First-principles data

NH₄At in Imm2 by r2SCAN+D3(BJ) (remark: without LO-TO splitting) => highest optical phonon frequency at Γ 3418 cm-1
MgLiRbO₂ in C2/m by r2SCAN meta-GGA => electron effective mass m* 0.42 m_0
Mo₃TiS₆Te₂ in P3m1 by DFT-LDA (remark: doubtful: it includes the strain energy of another functional's geometry) => formation enthalpy -0.9 eV per atom
Zn2La2CuAgP4 in Cm by DFT (PBEsol) => incompressibility 91 GPa